We ran HSEsol on W6ThLa3O24 (P1, #1) and found that its formation energy is -2.72 eV/atom.

We ran r2SCAN on Zn4OsRu3Ni24 (Cmmm, #65) and found that its formation energy is -0.01 eV/atom.